Simulation summary

4H-SiC (P6_3mc), phosphorus substituting for silicon next to a hydrogen interstitial, hexagonal Si site, spin moment 0 μB in charge state +2 and 1 μB in charge state +1, metastable in charge state +2 by HISS (remark: one charge is never the lowest (negative U); the pair isn't bound at some charges; one vibration describes it poorly; such values missed their lab check) => Huang–Rhys factor in charge state +2, starting from the geometry of charge state +1 13, accepting-mode phonon energy ħΩ for charge state +2, along the +2/+1 configuration coordinate 122 meV, accepting-mode phonon energy ħΩ for charge state +1, along the +2/+1 configuration coordinate 114 meV, emission linewidth at 0 K for hole capture by the +1 charge state 0.26 eV
alpha-quartz SiO2 (P3_221), platinum substituting for silicon, spin magnetic moments of 2 and 1 μB in charge states 0 and -1, respectively by DFT-HSE06 (remark: one vibration describes it poorly; such values missed their lab check) => Huang–Rhys factor in charge state 0, starting from the geometry of charge state -1 40, accepting-mode phonon energy ħΩ for charge state 0, along the 0/-1 configuration coordinate 18 meV, Huang–Rhys factor in charge state -1, starting from the geometry of charge state 0 35, accepting-mode phonon energy ħΩ for charge state -1, along the 0/-1 configuration coordinate 21 meV, 0 K emission peak width (FWHM) for capture of a CBM electron by the 0 charge state 0.51 eV, emission linewidth at 0 K for hole capture by the -1 charge state 0.52 eV
corundum (Al2O3), gold interstitial, N↑ − N↓ equivalent to 0 μB at q = +3 and 1 μB at q = +2, higher-lying local minimum at q = +2 by HISS (remark: the same atoms are lower as another defect; one vibration describes it poorly; such values missed their lab check) => Huang–Rhys factor in charge state +3, starting from the geometry of charge state +2 30, accepting-mode phonon energy ħΩ for charge state +3, along the +3/+2 configuration coordinate 36 meV, Huang–Rhys factor in charge state +2, starting from the geometry of charge state +3 65, accepting-mode phonon energy ħΩ for charge state +2, along the +3/+2 configuration coordinate 39 meV, 0 K emission peak width (FWHM) for capture of a CBM electron by the +3 charge state 0.78 eV, emission linewidth at 0 K for hole capture by the +2 charge state 0.54 eV
periclase (MgO), phosphorus substituting for oxygen, spin magnetic moments of 0 and 1 μB in charge states +3 and +2, respectively by DFT-HSE06 (remark: it has rearranged away from the named sites; a lower electronic state was found; one charge is never the lowest (negative U); one vibration describes it poorly; such values missed their lab check) => Huang–Rhys factor in charge state +3, starting from the geometry of charge state +2 66, accepting-mode phonon energy ħΩ for charge state +3, along the +3/+2 configuration coordinate 41 meV, Huang–Rhys factor in charge state +2, starting from the geometry of charge state +3 85, accepting-mode phonon energy ħΩ for charge state +2, along the +3/+2 configuration coordinate 31 meV
monoclinic HfO2, hydrogen interstitial next to a hydrogen interstitial, spin magnetic moments of 0 and 1 μB in charge states 0 and -1, respectively by HISS (remark: one charge is never the lowest (negative U); one vibration describes it poorly; such values missed their lab check) => Huang–Rhys factor in charge state 0, starting from the geometry of charge state -1 20, accepting-mode phonon energy ħΩ for charge state 0, along the 0/-1 configuration coordinate 85 meV, accepting-mode phonon energy ħΩ for charge state -1, along the 0/-1 configuration coordinate 68 meV
HfSiO4 (I4_1/amd), phosphorus substituting for silicon, spin magnetic moments of 1 and 0 μB in charge states -2 and -3, respectively by HISS (remark: one charge is never the lowest (negative U); it has rearranged away from the named sites; one vibration describes it poorly; such values missed their lab check) => Huang–Rhys factor in charge state -2, starting from the geometry of charge state -3 47, accepting-mode phonon energy ħΩ for charge state -2, along the -2/-3 configuration coordinate 47 meV, Huang–Rhys factor in charge state -3, starting from the geometry of charge state -2 59, accepting-mode phonon energy ħΩ for charge state -3, along the -2/-3 configuration coordinate 35 meV, emission linewidth at 0 K for hole capture by the -3 charge state 0.47 eV
diamond cubic Si, gold interstitial, spin magnetic moments of 0 and 1 μB in charge states +1 and 0, respectively by DFT-r2SCAN (remark: one charge is never the lowest (negative U); one vibration describes it poorly; such values missed their lab check) => Huang–Rhys factor in charge state +1, starting from the geometry of charge state 0 28, accepting-mode phonon energy ħΩ for charge state +1, along the +1/0 configuration coordinate 6 meV, accepting-mode phonon energy ħΩ for charge state 0, along the +1/0 configuration coordinate 8 meV
InGaZnO4 (P2/m), phosphorus substituting for oxygen, cation-ordered structure, O site coordinated by 3 In + 1 Zn (mean distance 2.12 Å), total magnetic moment 1 μB for q = +4 and 0 μB for q = +3 by DFT-r2SCAN (remark: it has rearranged away from the named sites; one charge is never the lowest (negative U); an unsure charge correction; one vibration describes it poorly; such values missed their lab check) => Huang–Rhys factor in charge state +4, starting from the geometry of charge state +3 48, accepting-mode phonon energy ħΩ for charge state +4, along the +4/+3 configuration coordinate 19 meV, accepting-mode phonon energy ħΩ for charge state +3, along the +4/+3 configuration coordinate 20 meV
wurtzite GaN (P6_3mc), germanium substituting for nitrogen, N↑ − N↓ equivalent to 1 μB at q = +4 and 2 μB at q = +3, higher-lying local minimum at q = +4 by DD-r2SCAN (remark: it has rearranged away from the named sites; one charge is never the lowest (negative U); the same atoms are lower as another defect; the spin is unsure; one vibration describes it poorly; such values missed their lab check) => Huang–Rhys factor in charge state +4, starting from the geometry of charge state +3 34, accepting-mode phonon energy ħΩ for charge state +4, along the +4/+3 configuration coordinate 20 meV, Huang–Rhys factor in charge state +3, starting from the geometry of charge state +4 84, accepting-mode phonon energy ħΩ for charge state +3, along the +4/+3 configuration coordinate 22 meV, 0 K emission peak width (FWHM) for capture of a CBM electron by the +4 charge state 0.39 eV
β-Ga2O3 (C2/m), oxygen monovacancy, O site with 3 Ga ligands, mean bond length 1.91 Å, net spin moment 0 μB when the charge is +2 and 1 μB when it is +1, metastable geometry at charge +2 by HISS (remark: one charge is never the lowest (negative U); one vibration describes it poorly; such values missed their lab check) => Huang–Rhys factor in charge state +2, starting from the geometry of charge state +1 110, accepting-mode phonon energy ħΩ for charge state +2, along the +2/+1 configuration coordinate 16 meV, accepting-mode phonon energy ħΩ for charge state +1, along the +2/+1 configuration coordinate 24 meV
β-Si3N4 (P63/m), Ir on Si's site, net spin 1 μB at charge -2 and 0 μB at charge -3, in a metastable form at charge -2 by HISS (remark: the spin is unsure; one vibration describes it poorly; such values missed their lab check) => Huang–Rhys factor in charge state -2, starting from the geometry of charge state -3 51, accepting-mode phonon energy ħΩ for charge state -2, along the -2/-3 configuration coordinate 28 meV, Huang–Rhys factor in charge state -3, starting from the geometry of charge state -2 18, accepting-mode phonon energy ħΩ for charge state -3, along the -2/-3 configuration coordinate 49 meV, 0 K emission peak width (FWHM) for capture of a CBM electron by the -2 charge state 0.41 eV, emission linewidth at 0 K for hole capture by the -3 charge state 0.50 eV
bixbyite In2O3, oxygen self-interstitial, N↑ − N↓ equivalent to 0 μB at q = +2 and 1 μB at q = +1, higher-lying local minimum at q = +2 by DD-r2SCAN (remark: one vibration describes it poorly; from an extrapolated curve; such values missed their lab check) => Huang–Rhys factor in charge state +2, starting from the geometry of charge state +1 37, Huang–Rhys factor in charge state +1, starting from the geometry of charge state +2 120